Simulation summary

According to r2SCAN+D3(BJ), a neutral vacant Se site in TeSe$_2$ (space group #5) (24-atom cell, Te-rich) has an E$_{form}$ of 1.15 eV. At the SCAN level, neutral antisite Nb on the Al sublattice (next to 6 Al and 8 Ru) in Nb$_2$Ru$_7$Al$_5$ (space group #10) (28-atom cell, from the pure elements) (remark: doubtful: it includes the strain energy of another functional's geometry) shows an E$_{form}$ of 0.33 eV. At the LDA level, a neutral vacant Te site in a sheet of WSTe (48-atom cell, from the pure elements) (remark: doubtful: it includes the strain energy of another functional's geometry) shows an E$_{form}$ of 1.68 eV. At the PBEsol level, a neutral Au-on-Ga antisite (site 3 of 3) in Y2Au3AgGa4 (space group P-4m2) (30-atom cell, from the pure elements) shows an E$_{form}$ of 0.77 eV. At the PET-MAD-S 1.6 (machine-learned potential) level, a neutral vacant Zr site (next to 4 Mg and 8 Zr) in MgZr$_3$ (space group #123) (36-atom cell, Mg-rich) shows an E$_{form}$ of 1.85 eV. At the PBEsol level, a neutral vacant Ru site in YRuP (space group #189) (27-atom cell, from the pure elements) shows an E$_{form}$ of 1.07 eV. At the BLYP level, a neutral H interstitial in SrCr$_2$As$_2$ (space group #139) (25-atom cell, from the pure elements) (remark: not the ground state; doubtful: it includes the strain energy of another functional's geometry) shows an E$_{form}$ of 0.36 eV. According to HSE06, neutral antisite Se on the S sublattice (site 1 of 4) in Cd$_3$Zn$_5$S$_4$Se$_4$ (space group #156) (48-atom cell, from the pure elements) (remark: doubtful: it includes the strain energy of another functional's geometry) has an E$_{form}$ of 0.05 eV.